When the band of the bend of OH bonded to two Zn (the higher in wavenumber of 2 such; one mode per cell) at the reacting site after the step O-H* + SiH3(NiPr2) → O-SiH3* + HNiPr2 on amorphous InGaZnO$_{4}$ slab bearing 6.9 OH per square nanometer of surface (cell area 1.2 nm²) is calculated with rev-vdW-DF2 (remark: not checked against measurements; one small patch, and a learned potential made the glass; the product may have lower forms), the IR intensity per cell from the dynamic dipole normal to the surface is 0.1 km/mol. When the band of the bend of OH bonded to Si (the higher in wavenumber of 2 such; one mode per cell) at the reacting site after the step O-H* + SiMe3(NMe2) → O-SiMe3* + HNMe2 on α-quartz SiO$_{2}$(0001) with 9.7 geminal SiOH/nm² (cell area 1.4 nm²) is calculated with r2SCAN+rVV10 (remark: not checked against measurements; the product may have lower forms), the IR intensity per cell from the dynamic dipole normal to the surface is 4.9 km/mol. We ran r2SCAN+rVV10 on the band of the symmetric C-H stretch of CH2 bonded to C and N (the higher in wavenumber of 2 such; one mode per cell) at the reacting site after the step O-H* + Hf(NEtMe)4 → O-Hf(NEtMe)3* + HNEtMe on Si(100)-(2×1), with one OH and one H on each dimer, and every OH on the same side of the row (1.2 nm² cell) (remark: not checked against measurements; the product may have lower forms) and found that its IR intensity per cell from the dynamic dipole normal to the surface is 7.9 km/mol. We ran r2SCAN+rVV10 on the band of the C-H stretch of CH2 bonded to C and N (mixed with the C-H stretch of CH3 bonded to N; the lower in wavenumber of 2 such; 4 modes per cell) at the reacting site after the step N-H* + Hf(NEtMe)4 → N-Hf(NEtMe)3* + HNEtMe on β-Si$_{3}$N$_{4}$(0001) with 6.0 NH$_{2}$/nm² and 6.0 NH/nm² (cell area 1.5 nm²) (remark: not checked against measurements; the product may have lower forms) and found that its IR intensity per cell from the dynamic dipole normal to the surface is 24 km/mol. We ran DFT-PBEsol on the band of the antisymmetric Hf-O stretch of O bonded to two Al and Hf (mixed with the skeletal bend at Al bonded to six O; one mode per cell) at the reacting site before the step O-H* + (O)2HfCl2* → (O)3HfCl* + HCl (earlier: HfCl4 binds at O-H and loses Cl as HCl, then the grafted group loses Cl as HCl to another O-H) on hydroxylated α-Al2O3(0001), with 15.3 bridging OH per nm² (1.4 nm² cell) (remark: not checked against measurements; less sure, as it couples to atoms that were held) and found that its IR intensity per cell from the dynamic dipole normal to the surface is 4.5 km/mol. We ran r2SCAN+rVV10 on the band of the O-H stretch of OH bonded to two Hf (one mode per cell) at the reacting site before the step O-H* + HfCl4 → O-HfCl3* + HCl on amorphous HfO$_{2}$ slab bearing 6.7 OH per square nanometer of surface (cell area 1.2 nm²) (remark: not checked against measurements; one small patch, and a learned potential made the glass) and found that its IR intensity per cell from the dynamic dipole normal to the surface is 45 km/mol. When the band of the Ge-H stretch of GeH bonded to two Ge and Si (one mode per cell) at the reacting site after the step Si-H* + Hf(NMe2)4 → Si-Hf(NMe2)3* + HNMe2 on (2×1)-reconstructed Si$_{0.5}$Ge$_{0.5}$(100) surface with each dimer atom capped by a single H (cell area 1.2 nm²) is calculated with r2SCAN+rVV10 (remark: not checked against measurements; one random arrangement of the alloy; the product may have lower forms), the IR intensity per cell from the dynamic dipole normal to the surface is 22 km/mol. We ran rev-vdW-DF2 on the band of the rock of CH3 bonded to N (mixed with the antisymmetric N-C stretch of CH3 bonded to N; the lower in wavenumber of 2 such; 9 modes per cell) at the reacting site after the step O-H* + Hf(NMe2)4 → O-Hf(NMe2)3* + HNMe2 on 4H-SiC(0001) with one Si–OH bond at every outermost Si atom (cell area 1.0 nm²) (remark: not checked against measurements; an idealized termination; the product may have lower forms) and found that its IR intensity per cell from the dynamic dipole normal to the surface is 27 km/mol. When the band of the rock of CH3 bonded to N (mixed with the antisymmetric N-C stretch of CH3 bonded to N; the 3rd highest in wavenumber of 3 such; 2 modes per cell) at the reacting site before the step SiMe3* → SiMe2* + Me* (earlier: SiMe3(NMe2) dissociates at its bond to NMe2) on bare Ru(0001) (1.0 nm² cell) is calculated with rev-vdW-DF2 (remark: not checked against measurements), the IR intensity per cell from the dynamic dipole normal to the surface is 0.0 km/mol. When the band of the antisymmetric Ru-C stretch of CH bonded to two C and Ru (mixed with the skeletal bend at C bonded to three C and Ru; skeletal bend at CH bonded to two C and Ru; the lower in wavenumber of 2 such; one mode per cell) at the reacting site after the step Ru(EtCp)2 → C14H17Ru* + H* (Ru(EtCp)2 dissociates at a C-H bond of an ethyl's CH3) on O/Ir(111) at θ = 1/4 ML, fcc hollow sites, (2×2) (cell area 1.0 nm²) is calculated with DFT-PBEsol (remark: not checked against measurements; the product may have lower forms), the IR intensity per cell from the dynamic dipole normal to the surface is 0.0 km/mol. We ran DFT-PBEsol on the band of the rock of CH3 bonded to Si (the highest in wavenumber of 3 such; 3 modes per cell) at the reacting site after the step S-H* + SiMe3(NMe2) → S-SiMe3* + HNMe2 on SH/H-terminated Ge(100)-(2×1) (one of each per dimer, all SH on the same side of the dimer row) (cell area 1.3 nm²) (remark: not checked against measurements; the product may have lower forms) and found that its IR intensity per cell from the dynamic dipole normal to the surface is 90 km/mol. We ran r2SCAN+rVV10 on the band of the Si-Cl stretch of Cl bonded to Si (one mode per cell) at the reacting site before the step Cl* + H* → HCl(g) (at the two atoms of one dimer (Si-Cl and Si-H)) on otherwise clean Si0.75Ge0.25(001)-2×1 (cell area 2.4 nm²) (remark: not checked against measurements) and found that its IR intensity per cell from the dynamic dipole normal to the surface is 24 km/mol. We ran rev-vdW-DF2 on the band of the bend of SiH bonded to four Mo (the higher in wavenumber of 2 such; one mode per cell) at the reacting site after the step SiH2Cl* → SiH2* + Cl* (earlier: SiH2Cl2 dissociates at its bond to Cl) on bare Mo(110) (1.1 nm² cell) (remark: not checked against measurements; the product may have lower forms) and found that its IR intensity per cell from the dynamic dipole normal to the surface is 3.2 km/mol.